{"compound": "wurtzite AlN", "space_group": "P63mc", "system": "Ca on Al's site next to Ti on Al's site, charge -1, spin 1/2, about Cs symmetry, nucleus: Al with 4 N at 1.86 to 1.90 Å, 3.12 Å from the atom with the most spin, mean of 2 alike", "method": "HSE", "e²qQ/h of ²⁷Al [MHz]": -2.61, "quadrupolar asymmetry parameter ηQ": 0.57, "net spin within the atom's Voronoi cell [electrons]": 0.007, "atomic s spin population ρs (PAW sphere) [electrons]": 0.001, "net p-electron spin within the atom's projector augmented-wave sphere [electrons]": 0.002, "Nd↑ − Nd↓ in the atom's PAW sphere [electrons]": 0.001}
{"compound": "theta-Al2O3", "space_group": "C2/m", "system": "vacancy of Al next to interstitial H, charge +1, spin 3/2, on the Al site with 4 O at a mean 1.77 Å, about Cs symmetry, nucleus: Al with 6 O at 1.84 to 1.96 Å, part of the defect, 3.49 Å from the atom with the most spin", "method": "DD-PBE0 on HSE06 geometries", "e²qQ/h of ²⁷Al [MHz]": -6.98, "net spin within the atom's Voronoi cell [electrons]": -0.023}